Simulation summary

With PBE0-D3(BJ), we obtain for the gas-phase reaction Ag(hfac)(PMe3) → Ag(hfac) + PMe3 (hfac: hexafluoroacetylacetonato) an Ag-P bond length to the leaving ligand in the reactant of 2.317 Å, a total Wiberg-Mayer bond index to the leaving ligand of 0.54, a relaxed bond stiffness (inverse compliance) of the bond being cleaved of 134 N/m, a Bader charge of the leaving ligand in the reactant of 0.34 e and an electronic dissociation energy to unrelaxed fragments of 193 kJ/mol.